DFT results

1. NH2/NH-terminated β-Si3N4(0001) with 6.0 NH2 nm⁻² and 6.0 NH nm⁻², F atom (in C5H4F3O2, which has no bond to the surface; bonded to C; one of 3 alike) of reacted trifluoroacetylacetone (enol) (split into C5H4F3O2 (with no bond to the surface) and H (on N)), coverage 0.67 per nm²: r2SCAN+rVV10 (remark: other products may be lower) F–C bond length 1.36 Å, height above the topmost non-hydrogen atom of the adsorbate-free surface 2.3 Å
2. fluorinated monoclinic HfO2(001), with 7.6 bridging F per nm², F atom (bonded to C; one of 3 alike) of intact adsorbed CF4, coverage 0.95 per nm²: r2SCAN+rVV10 (remark: one of several forms of this termination; the surface is metastable, as it has a lower form) F–C bond length 1.31 Å, height above the topmost non-hydrogen atom of the adsorbate-free surface 2.7 Å